Calculated properties

formula, space group, method, volume [A^3/atom]
ScHfAl, P63/mmc, PBE, 20.5